Formula  System  Method  Remark  Most stable charge state q with Fermi level at the valence-band maximum of β-Ga2O3 [e]  Stable charge state at E_F = CBM of β-Ga2O3 [e]
V_O–N pair near the amorphous SiO2/β-Ga2O3(-201) heterointerface  interface 1, 1.0 Å deep in β-Ga2O3  DFT (r2SCAN)  one site in one model; shallow levels aren't counted; the passivant doesn't stay bonded at the defect; includes a wider rearrangement of the stack; a more oxidized form may be more stable  5  -1